DFT results

Q: What does r2SCAN give for PtRh2IrCa4Si4 [No. 6]?
A: The density of states within about 0.4 eV of the Fermi energy is 0.468 states/eV per atom and the enthalpy of mixing ΔH_mix from the P21/m end members Ca2PtRhSi2 and Ca2IrRhSi2 is -1.437 meV atom⁻¹.

Task: estimate the PBEsol result for a (110) slab of Zn3FeSc4 [No. 123] (11.3 Å film).
Answer: work function Φ 3.84 eV